First-principles data

CeFeSi-type TiTbGe
functional: r2SCAN meta-GGA
mean Bader charge (Tb): 1.36 e
mean Bader charge (Ti): 0.78 e
mean Bader charge (Ge): -2.15 e

Sc2Co2Zn15 (space group R-3m)
functional: r2SCAN meta-GGA
mean Bader charge (Sc): 1.55 e
mean Bader charge (Co): -0.20 e
mean Bader charge (Zn): -0.18 e

monoclinic PdLa2CaO6 (space group P2_1/c)
functional: r2SCAN meta-GGA
mean Bader charge (Ca): 1.53 e
mean Bader charge (La): 2.15 e
mean Bader charge (Pd): 1.48 e
mean Bader charge (O): -1.22 e

monoclinic C6H2F4 (space group P2_1/c)
functional: r2SCAN+rVV10
mean Bader charge (C): 0.40 e
mean Bader charge (H): 0.15 e
mean Bader charge (F): -0.68 e